Formula; Symmetry; Case; Theory; Remark; Result
O vacancy with added S near the amorphous La2O3/amorphous SiO2 interface; -; 1.8 Å from interface 1 on the amorphous La2O3 side; r2SCAN meta-GGA; "one site in one model; a metastable level in HSE06; the glass itself may hold the carrier; the passivant doesn't stay bonded at the defect; the defect moves or rebonds away from this site; includes a wider rearrangement of the stack; an unsure charge correction; its depth differs with its charge; the same calculation in HSE06 missed its lab check"; E(+6/+5) − EV, with EV of amorphous La2O3 2.94 eV
decomposition of surface-bound HCHO to surface-bound HCO and H on Ru(0001) with 11.8 coadsorbed O atoms per nm²; -; 1.02 nm² surface supercell; optB88-vdW//rev-vdW-DF2; not checked against measurements; reaction energy with each species adsorbed separately 0.04 eV
bare (111)-oriented copper surface; -; adsorbed product of the step InMe3 → InMe2* + Me*, coverage = 1.14/nm2; r2SCAN on r2SCAN+rVV10 geometries; the product may have lower forms; work function with the adsorbate present 4.38 eV
NH2N* dissociation to NHN* + H* at the (111) surface of platinum; -; -; rev-vdW-DF2; not checked against measurements; reaction energy with each species adsorbed separately 0.05 eV
In-Ga-O in the amorphous phase (In:Ga at. ratio 1:5); -; "O atom (neighbours Ga at 1.93 Å (which has 5 O), In at 2.02 Å (4 O), In at 2.11 Å (5 O); 3.42 Å from the defect) at interstitial H (charge -1; as H on metal; nearest metals In at 1.8 Å, In at 2.0 Å, Ga at 2.8 Å, Ga at 2.8 Å and In at 3.2 Å)"; LAK on r2SCAN geometries; "such values missed their lab check; a learned potential made the glass; usually not the lowest form at this charge; includes a lasting rearrangement of the glass; the sign means little, as η is near 1"; "¹⁷O quadrupolar coupling constant C_Q -3.24 MHz; EFG tensor asymmetry 0.98"
amorphous InGaZnO4 surface with 6.9 OH groups per nm²; -; "band of the Si-Cl stretch of Cl bonded to Si (the lower in wavenumber of 2 such; one mode per cell) at the reacting site after the step O-Si(SiCl3)Cl2* + H2O → O-Si(SiCl3)Cl(OH)* + HCl (earlier: Si2Cl6 binds at O-H and loses Cl as HCl; SiCl3 = trichlorosilyl), 1.2 nm² supercell"; r2SCAN+rVV10; "one small patch, and a learned potential made the glass; the product may have lower forms"; "average bond length for the stretching mode 2.110 Å; longitudinal interatomic force constant (Cartesian IFC) of the bond 9.9 eV/Å²; relative weight of the specified vibration in the band 56 %"
third transition state in the aqueous cleavage of the Si-C bond of SiF3-C6H5 (a cluster model of a low-k film, as made or after a plasma) by OH⁻; -; "3 further explicit waters, etchant at 1 mol/L, associative path; at this point: Si-C breaks and H transfer"; ωB97M-V/SMD//B3LYP-D4; -; "WBI of the Si–C bond to the leaving group 0.34; net atomic charge of the silicon centre from intrinsic atomic orbitals 1.92 e; partial charge on the leaving carbon from intrinsic atomic orbital analysis -0.41 e"
substitutional Cu on the Nb site in amorphous NbN; -; sample mean, one value per site; RPBE on r2SCAN geometries; "not checked against measurements; a learned potential made the glass; some hops differ from the host atom's; only 1 site gave a value; sites were chosen for an easy hop of the host's atom"; binding energy with an adjacent niobium vacancy, positive when binding is favorable -0.08 eV
aqueous oxidation of the Si-Si bond of SiH(OH)-SiH2 in the ring SiH(OH)(SiH2)3 (a cluster model of amorphous silicon) by H2O2; -; 3 additional explicit water molecules, 1 M etchant, stepwise oxidation; LC-ωPBE-D3(BJ)/SMD//B3LYP-D4; "this method missed its lab check; in ωB97M-V/SMD it lies below a neighboring minimum, so is no barrier from that side"; free energy of TS1 (Si–O formation with H transfer) relative to the isolated reactants at 25 °C 61.0 kJ mol⁻¹
SiH3SiHSiH3/CoSi2(111) (Si-terminated) with 3.4 EtCp/nm² preadsorbed; -; 1.49 nm² surface supercell; r2SCAN+rVV10//rev-vdW-DF2; "the same calculation in rev-vdW-DF2 missed its lab check on clean surfaces; an adsorbate has partly split; the layer has a lower arrangement that the search missed"; formation energy w.r.t. SiH4(g) + H2(g) 0.42 eV
Si; -; O_Si, total magnetic moment 1 μB for q = +1 and 0 μB for q = 0; r2SCAN meta-GGA; "it has rearranged away from the named sites; one charge would lose its carrier to a band"; "configuration coordinate displacement ΔQ for the +1/0 transition 4.49 amu^½ Å; max. atomic displacement, +1/0 0.48 Å"
non-crystalline In–Ga–Zn oxide with [In]:[Ga]:[Zn] = 1:4:1; -; "O atom (bonded to 1 In, 1 Ga and 1 Zn; 2.82 Å from the defect) at an O vacancy holding one H (charge +1; as H on metal; the missing O was bonded to 1 In and 2 Ga; nearest metals Ga at 2.1 Å, In at 2.5 Å, Ga at 2.6 Å, Ga at 3.2 Å and Ga at 3.4 Å)"; r2SCAN meta-GGA; "such values missed their lab check; a learned potential made the glass"; "¹⁷O quadrupolar coupling constant C_Q 6.32 MHz; EFG tensor asymmetry 0.52"
MgO; -; Au_Mg, total magnetic moment 0 μB for q = +3 and 1 μB for q = +2; HSE06 hybrid DFT; such energies were too low in their lab check; "vertical PL energy, conduction band electron captured by the defect at q = +3 4.17 eV; vertical photoionisation energy for hole release from charge state +3 2.37 eV"
wurtzite Al0.67Sc0.33N(0001) film sandwiched between two Pt(111) electrodes under short-circuit boundary conditions; -; 8 cation planes thick, ordered alloy with zigzag chains of the rarer cation, fcc Pt strained to fit the film, abrupt single-domain model, with Al in place of the metal of the electrode's first plane at its top interface, at the bottom electrode; PBEsol with a finer k-mesh on r2SCAN+rVV10 geometries; "the same calculation in r2SCAN+rVV10 missed its lab check; an electrode reconstructed; includes any change in the interface's bonding"; switching-induced shift of the electron injection barrier (P away from minus toward the electrode) -0.37 eV
hydroxylated m-HfO2(-111) surface (OH coverage: 2.3 nm⁻² terminal, 2.3 nm⁻² bridging); -; gain peak (mostly the scissor of CH2 bonded to C and Ga) in the infrared difference spectrum (after less before, reacting groups only, field normal to the surface, 20 cm-1 line width) of the step O-H* + GaEt3 → O-GaEt2* + C2H6, 1.3 nm² supercell; r2SCAN+rVV10; "not checked against measurements; the product may have lower forms"; IR intensity gained per cell (single-line equivalent at equal height) 2.0 km/mol
α-cristobalite SiO2(101) surface with 4.9 single silanol groups per nm²; -; "band of the Hf-N stretch of N bonded to two C and Hf (mixed with the rock of CH3 bonded to N; symmetric N-C stretch of CH3 bonded to N; one mode per cell) at the reacting site after the step O-Hf(C5H5)(NMe2)2* → O-HfH(C5H5)(NMe2)* + MeN=CH2 (earlier: HfCp(NMe2)3 binds at O-H and loses NMe2 as HNMe2), 1.6 nm² supercell"; r2SCAN+rVV10; "such values missed their lab check in r2SCAN+rVV10; the product may have lower forms"; "ω_harm 541 cm⁻¹; ν̃_harm with H replaced by ²H 480 cm⁻¹"
RhAl; Pm-3m; interstitial Br, under 1 bar of Br2, if no compound forms; RPBE on rescaled r2SCAN geometries; "not checked against measurements; the small cell strains the interstitial, raising its energy"; "log₁₀ ceq (dissolved Br atoms per host atom, T = 100 °C) -123.9; log₁₀ ceq (dissolved Br atoms per host atom, T = 400 °C) -70.6; log₁₀ ceq (dissolved Br atoms per host atom, T = 800 °C) -45.8"
rhombohedral perovskite LaAlO3; -; Au_i; HSE06 hybrid DFT; "a lower state may be missing; a charge may not be stable; this method missed its lab check on levels"; "ZPL energy for electron capture by the +2 charge state 3.39 eV; reorganisation energy λ for electron capture by a centre of charge +2 1.48 eV; mean phonon energy ħω for electron capture at q = +2 71 meV; HR factor S, lower limit (e⁻ capture, charge state +2) 20.7; classical CC-diagram barrier to nonradiative electron trapping by a defect of charge +2 0.62 eV; luminescence band maximum for radiative capture of an electron by the defect with charge +2 1.91 eV"
second transition state in the aqueous cleavage of the Si-Si bond of Si(SiH3)F2-SiH3 (a cluster model of silicon) by HF2⁻; -; "6 further explicit waters, etchant at 1 mol/L, associative path; at this point: Si-F forms and H transfer"; ωB97M-V/SMD//B3LYP-D4; -; "WBI(Si–Si_leaving) 0.88; net atomic charge of the silicon centre from intrinsic atomic orbitals 1.27 e; partial charge on the leaving silicon from intrinsic atomic orbital analysis 0.28 e; WBI of the forming Si–F bond 0.16"
sodium and boron co-doped ZnO, rocksalt phase, at 4.17% and 4.17% of the cation sites, respectively; -; fully relaxed Zn44Na2B2O48 supercell, one special quasi-random structure; HSE06 on r2SCAN+rVV10 geometries; the same calculation in r2SCAN+rVV10 missed its lab check; energy difference from the wurtzite phase, E − E_wurtzite 244.1 meV per formula unit
reaction Pt(CH3)3(Cp)* → Pt(CH3)2(Cp)* + CH3* on Si-terminated PtSi(011) (axes b < a < c) precovered with 17.7 Pt per nm²; -; 1.58 nm² surface supercell; r2SCAN+rVV10//rev-vdW-DF2; "the same calculation in rev-vdW-DF2 missed its lab check on clean surfaces' barriers; the barrier may be far too high, as the path may not begin at the reactant's lowest pose"; energy of the activated complex relative to the reactant in the gas phase -1.21 eV
AlF3* → AlF2* + F* on the Al-terminated D0₂₃ ZrAl3(110) surface; -; -; harmonic transition-state theory on r2SCAN+rVV10//rev-vdW-DF2; the same calculation in rev-vdW-DF2 missed its lab check on barriers; "log10 of the rate constant of the forward reaction in s⁻¹ at 200 °C 6.5; log10 of the rate constant of the forward reaction in s⁻¹ at 300 °C 7.7; log10 of the rate constant of the forward reaction in s⁻¹ at 400 °C 8.5; log10 of the reverse rate constant in s⁻¹ at 300 °C, per site at unit coverages 10.2; log10 of the reactive sticking probability at 300 °C 0.0"
GaN; -; Ca_Ga-Mn_Ga pair, total magnetic moment 4 μB for q = -1 and 5 μB for q = -2; HSE06 hybrid DFT; the pair isn't bound at some charges; "double acceptor level (-/2-) above Ev 2.44 eV; double acceptor level (-/2-) below Ec 0.77 eV"
Ni3Si; Pm-3m; dissolved Fe, rich limits from the elemental reference phases or the onset of spontaneous vacancy formation, neglecting secondary compound phases; r2SCAN meta-GGA; "this method missed its lab check; this route is in doubt"; "equilibrium activation energy Q for diffusion via Ni vacancies in the Ni-rich limit, measured from its lowest-energy site 3.29 eV; Q (V_Ni mechanism, equilibrium, Si-rich, from the most stable site) 2.07 eV"